DFT results

compound, case, method, remark, "initial-state contribution to ΔCEBE(Xe 3d5/2) w.r.t. Xe bonded to 2 F in an isolated XeF2 molecule, with the work function φ of the adsorbate-free slab added [eV]"
clean (110) surface of NiAl, "Xe atom (no bond to the surface) of reacted XeF2 (split into Xe (with no bond to the surface) and 2 × F (on Al)), adsorption density 1.08 nm⁻²", r²SCAN ΔSCF on r²SCAN+rVV10 geometries, not checked against measurements; other products may be lower, -3.04